crystal, symmetry, system, method, E_vac − E_VBM [eV]
(001) orthorhombic calcium peroxide surface, Immm, slab thickness = 9.1 Å, LDA, 4.15
(11-20) trigonal CsLiTeCl6 surface, P312, slab thickness = 9.9 Å, HSE06, 7.11
monoclinic AsSeCl, P2_1/m, "2D sheet, 2-layer slab", MS2, 6.07
triclinic VNICl3, P-1, "2D sheet, 2-layer slab", rVV10, 6.63
orthorhombic lanthanum iron aluminum oxide (LaFe2AlO6), Imm2, "(100) surface plane, slab thickness = 11.1 Å", HSE06, 6.37
(100) tetragonal sodium chromate surface, I-42m, slab thickness = 11.0 Å, PBEsol, 6.58
(10-11) ilmenite-type zinc metatitanate surface, -, slab thickness = 16.7 Å, PBEsol, 6.74
monoclinic lead palladium chloride (Pb2PdCl6), P2_1/c, "(001) surface plane, slab thickness = 16.1 Å", r2SCAN+rVV10, 6.45
orthorhombic barium magnesium oxide (BaMgO2), Pnma, "(001) surface plane, slab thickness = 6.0 Å", vdW-DF, 4.42
(0001) rhombohedral scandium(III) telluride surface, R-3c, slab thickness = 13.2 Å, r2SCAN, 5.83
monoclinic tungsten molybdenum sulfide (WMoS4), Pc, "2D sheet, layer number N = 1", r2SCAN+D3(BJ), 6.01
SrAgVTe3, P21/m, "(100) surface, 7.6 Å film", HISS, 5.22
tetragonal copper chromium sulfide (Cu2CrS4), P-42m, "2D sheet, 3-layer slab", rVV10, 5.53
Na2HOBr, P21/m, "(010) surface, 3.7 Å film", HISS+SOC, 7.42
CaMnF6, C2/m, "(100) surface, 11.7 Å film", r2SCAN, 9.02
(110) orthorhombic potassium peroxide surface, Cmce, slab thickness = 4.8 Å, r2SCAN, 2.29